First-principles data

Calculations on BaLaAg5Al5 (Pmmm, orthorhombic) with r2SCAN meta-GGA yield an elastic stiffness constant C11 of 153 GPa, an elastic stiffness constant C12 of 48.9 GPa, an elastic stiffness constant C13 of 52.7 GPa, an elastic stiffness constant C22 of 126 GPa, an elastic stiffness constant C23 of 52.1 GPa and an elastic stiffness constant C33 of 126 GPa. Calculations on SrPtTeO6 (P312, trigonal) with r2SCAN meta-GGA yield an elastic stiffness constant C11 of 228 GPa, an elastic stiffness constant C12 of 118 GPa, an elastic stiffness constant C13 of 63.2 GPa, an elastic stiffness constant C33 of 114 GPa, an elastic stiffness constant C44 of 44.4 GPa and an elastic stiffness constant C15 of -13.1 GPa. Calculations on Rh4Al (I4/m) with r2SCAN meta-GGA yield an elastic stiffness constant C16 of -36.3 GPa. Calculations on Ca6PtAg (Amm2, orthorhombic) with r2SCAN meta-GGA yield an elastic stiffness constant C44 of 14.0 GPa, an elastic stiffness constant C55 of 11.1 GPa and an elastic stiffness constant C66 of 18.0 GPa.